First-principles data

NbSSe, 2D sheet / vdW-DF-cx (remark: doubtful) / electron work function: 5.96 eV
orthorhombic ordered Hf₀.₅Ti₀.₅Si₂(110) (#22), d_slab = 8.5 Å / PBEsol / electron work function: 4.21 eV